C on Ga's site with added H near the interface of SiO2 on the polar faces of GaN, 3.7 Å into the GaN from interface 1, the Ga face, (0001), of GaN against SiO2 by r2SCAN meta-GGA (remark: one site in one model; not checked against measurements) => binding energy (bound if positive) versus interstitial H at a depth of 4.8 Å in GaN, Fermi energy at the CBM of GaN 3.37 eV